## bare tetragonal SrTiO3(001), TiO2-ended, ordered monolayer of the amine C6H7N (R-NH2 → RNH2*, R = phenyl), areal density 2.2 nm⁻², 2-molecule supercell
r2SCAN+rVV10 on rev-vdW-DF2 geometries results
remark: not checked against measurements
SAM formation energy per molecule vs the unfunctionalized surface and gas-phase precursor (negative if exothermic): -1.49 eV

## clean Rh(111) single-crystal surface, ordered monolayer of the amine C18H39N (R-NH2 → RNH2*, R = octadecyl), areal density 4.6 nm⁻², 2-molecule supercell
optB88-vdW on rev-vdW-DF2 geometries results
remark: not checked against measurements
SAM formation energy per molecule vs the unfunctionalized surface and gas-phase precursor (negative if exothermic): -3.10 eV

## bare La2O3(0001) in its hexagonal polymorph, ordered monolayer of the phosphonic acid C10H6F17O3P (R-PO(OH)2 → RPO3H* + H*, R = 1H,1H,2H,2H-perfluorodecyl, H* on a surface anion), areal density 2.99 nm⁻², 2-molecule supercell
r2SCAN+rVV10 on rev-vdW-DF2 geometries results
remark: not checked against measurements; protons moved, so the layer isn't quite the equation's product; includes a rearrangement of the surface
SAM formation energy per molecule vs the unfunctionalized surface and gas-phase precursor (negative if exothermic): -4.78 eV

## clean rutile SnO2(110) slab, ordered monolayer of the phosphonic acid C11H23O3P (R-PO(OH)2 → RPO3H* + H*, R = undec-10-enyl, H* on a surface anion), areal density 4.66 nm⁻², 2-molecule supercell
optB88-vdW on rev-vdW-DF2 geometries results
remark: not checked against measurements; sensitive to the slab's thickness; not every molecule is bonded to the surface; protons moved, so the layer isn't quite the equation's product
SAM formation energy per molecule vs the unfunctionalized surface and gas-phase precursor (negative if exothermic): -3.82 eV

## pristine α-Al2O3(1-102), ordered monolayer of the sulfonic acid C6H6O3S (R-SO3H → RSO3* + H*, R = phenyl, H* on a surface anion), areal density 2.74 nm⁻², 2-molecule supercell
rev-vdW-DF2 results
remark: not checked against measurements
SAM formation energy per molecule vs the unfunctionalized surface and gas-phase precursor (negative if exothermic): -3.64 eV
monolayer formation energy per unit area from the uncoated surface and the gas (negative if favourable): -10.0 eV/nm²

## clean Pt(111) single-crystal surface, ordered monolayer of the amine C4H11N (R-NH2 → RNH2*, R = butyl), areal density 5 nm⁻², 1-molecule supercell
BEEF-vdW on rev-vdW-DF2 geometries results
remark: not checked against measurements
SAM formation energy per molecule vs the unfunctionalized surface and gas-phase precursor (negative if exothermic): -0.72 eV
work function of the unfunctionalized surface: 5.92 eV

## clean Ir(111) single-crystal surface, ordered monolayer of the carboxylic acid C12H24O3 (R-COOH → RCOO* + ½ H2, R = 11-hydroxyundecyl), areal density 5.24 nm⁻², 1-molecule supercell
optB88-vdW on rev-vdW-DF2 geometries results
remark: not checked against measurements; a thicker slab probably binds a little more strongly
SAM formation energy per molecule vs the unfunctionalized surface and gas-phase precursor (negative if exothermic): -2.08 eV

## bare (-111)-oriented monoclinic ZrO2 surface, ordered monolayer of the alcohol C4H10O (R-OH → RO* + H*, R = butyl, H* on a surface anion), areal density 2.25 nm⁻², 1-molecule supercell
BEEF-vdW on rev-vdW-DF2 geometries results
remark: not checked against measurements
SAM formation energy per molecule vs the unfunctionalized surface and gas-phase precursor (negative if exothermic): -1.26 eV